RPBE gives diffusion of the pair of substitutional Mo and a vacancy on Ni sites along the (110) twin boundary in MnP-type NiSi (remark: not checked against measurements) an E_seg relative to the same defect in bulk NiSi (negative = bound) of -0.85 eV.